Formula, Space group, Theory, ΔH_f [eV per atom]
B11 AgZr, "P4/nmm, tetragonal", rev-vdW-DF2, -0.15